compound	symmetry	method	result
BaPdF6 (barium hexafluoropalladate)	R-3	r2SCAN shifted to the HSE06 gap	zero-frequency electronic refractive index 1.66; optical permittivity ε_opt 2.76; n(589 nm) 1.69; long-wavelength birefringence 0.013; birefringence Δn at 589 nm 0.014; constringence 33
CaZrSe3	Pnma	r2SCAN+rVV10 shifted to the HSE06 gap	zero-frequency electronic refractive index 2.96; optical permittivity ε_opt 8.77; n(589 nm) 3.47; long-wavelength birefringence 0.247; birefringence Δn at 589 nm 0.490; threshold energy for direct absorption of 1 per micrometer 1.45 eV